DFT results

Calculations on Mn2B in I4/mcm with DFT (r2SCAN) yield an average DOS within approximately ±0.2 eV of the Fermi level of 0.773 states/eV per atom.
With hybrid DFT (HSE06), we obtain for the Ga-Sn compound GaSn in C2/m (remark: doubtful: it relaxed to a cell whose proportions differ from the given one's by over 8%) an average DOS within approximately ±0.2 eV of the Fermi level of 0.405 states/eV per atom and a mean Fermi velocity ⟨v_F⟩ of 14.62 10⁵ m/s.